Calculated properties

compound  symmetry  system  method  remark  isotropic ¹¹⁵In hyperfine coupling a [MHz]  axial ¹¹⁵In hyperfine coupling b (A∥ = a + 2b) [MHz]
cubic indium oxide  -  indium vacancy (V_In), charge +1, spin 1, on the In site with 6 O at a mean 2.19 Å, about C1 symmetry, nucleus: In with 6 O at 2.12 to 2.47 Å, 4.17 Å from the atom with the most spin, mean of 2 alike  HSE06  a lower, rearranged state exists; the state is in doubt; the isotropic part lacks core polarization  -15.9  0.33
IGZO  P2/m  tin substituting for gallium adjacent to the zinc vacancy (Sn_Ga–V_Zn), Ga and Zn ordered in rows, charge 0, spin 1/2, about C1 symmetry, nucleus: In with 6 O at 2.13 to 2.22 Å, 2.22 Å from the atom with the most spin, the higher in isotropic coupling's size of 2 such  HSE06  this charge is never the stable one; the isotropic part lacks core polarization  -180  1.61